Computed values

A (110) slab of FeNiS4 (P2/m) (thickness t = 8.1 Å) was studied in DFT (LDA) (remark: doubtful), where its surface energy γ equals 0.66 J/m^2.